1. diffusion of silicon along the Σ5 (210)[001] symmetrical tilt grain boundary in body-centered cubic molybdenum: RPBE (remark: the same calculation in r2SCAN missed its lab check) migration energy of the Si–vacancy pair on Mo sites along [001] 1.51 eV, migration energy of the Si–vacancy pair on Mo sites along [1-20] 2.56 eV, activation energy for migration of the Si interstitial or interstitialcy along [001] 1.33 eV